LiZnIn2P3 [I-4m2] by r2SCAN -> volume 21.3 Å3/atom
TiAs [P6_3/mmc] by r2SCAN -> volume 17.3 Å3/atom